DFT results

[DFT (r2SCAN)] orthorhombic Pt5Zr2Si3 (Cmc21, #36): ħω_p = 2.78 eV, rms band velocity at the Fermi level = 3.58 ×10⁵ m/s, λ × ρ0 = 24.2 ×10⁻¹⁶ Ω m², minimum plasma energy ħω_p = 1.95 eV, highest plasma frequency ωp in any direction = 3.75 eV, product of resistivity and electron mean free path along the most favourable axis = 14.1 ×10⁻¹⁶ Ω m²